Calculated properties

hexagonal InVP2Br2 (P-6m2, #187) (+1% biaxial strain in the (0001) plane) was studied in PBE+D3(BJ), where its density of electronic states g(E) within roughly 0.2 eV on either side of the Fermi level equals 0.591 states/eV per atom, its strain energy Es equals 1.627 meV atom⁻¹ and its average in-plane stress (tensile positive) equals 1.198 GPa.
Within LDA, TiCrC2 (R-3m) (+1.6% biaxial strain in the (11-20) plane, other dimensions held) is found to have a density of electronic states g(E) within roughly 0.2 eV on either side of the Fermi level of 0.506 states/eV per atom and an average Fermi velocity of 2.717 10⁵ m/s.